First-principles data

monoclinic MnCrI4 (space group P2/c, monoclinic) was studied in r²SCAN+U, where its transport spin polarization for the optimal current direction equals 0.0 %, its maximum altermagnetic spin splitting equals 0.00 eV, its average altermagnetic spin splitting equals 0.000 eV and its energy by which the lowest altermagnetic ordering is favored over its best non-AM competitor equals -0.8 meV per magnetic atom.
Within r²SCAN+U, monoclinic Ca2MnSbO6 (space group P21/m, monoclinic) is found to have a transport spin polarization for the optimal current direction of 0.0 %, a maximum altermagnetic spin splitting of 0.00 eV, an average altermagnetic spin splitting of 0.000 eV and an energy by which the lowest altermagnetic ordering is favored over its best non-AM competitor of -6.7 meV per magnetic atom.
tetragonal Sr2MnRuO6 (space group P4/mcc, tetragonal) was studied in r²SCAN, where its transport spin polarization for the optimal current direction equals 0.0 %, its maximum altermagnetic spin splitting equals 0.00 eV, its average altermagnetic spin splitting equals 0.000 eV and its energy by which the lowest altermagnetic ordering is favored over its best non-AM competitor equals -63.1 meV per magnetic atom.
Within r²SCAN+U, LiMnVO4 (space group Cmcm) is found to have a transport spin polarization for the optimal current direction of 0.0 %, a maximum altermagnetic spin splitting of 0.00 eV, an average altermagnetic spin splitting of 0.000 eV and an energy by which the lowest altermagnetic ordering is favored over its best non-AM competitor of -2.7 meV per magnetic atom.
tetragonal BaMoO3 (space group P4/mmm, tetragonal) was studied in r²SCAN+U, where its transport spin polarization for the optimal current direction equals 0.0 %, its maximum altermagnetic spin splitting equals 0.00 eV and its average altermagnetic spin splitting equals 0.000 eV.
Within r²SCAN, tetragonal LiMn2SnN (space group P4/mmm, tetragonal) is found to have a transport spin polarization for the optimal current direction of 27 %, a maximum altermagnetic spin splitting of 1.95 eV, an average altermagnetic spin splitting of 0.546 eV and an energy by which the lowest altermagnetic ordering is favored over its best non-AM competitor of 89.1 meV per magnetic atom.
Within r²SCAN, K4Cu3MnF12 (space group P42/mmc) is found to have a transport spin polarization for the optimal current direction of 0.0 %, a maximum altermagnetic spin splitting of 0.00 eV, an average altermagnetic spin splitting of 0.000 eV and an energy by which the lowest altermagnetic ordering is favored over its best non-AM competitor of -6.5 meV per magnetic atom.
Within r²SCAN, tetragonal Co2InSe3 (space group I-4m2, tetragonal) is found to have a transport spin polarization for the optimal current direction of 94 %, a maximum altermagnetic spin splitting of 1.31 eV, an average altermagnetic spin splitting of 0.307 eV and an energy by which the lowest altermagnetic ordering is favored over its best non-AM competitor of 1.2 meV per magnetic atom.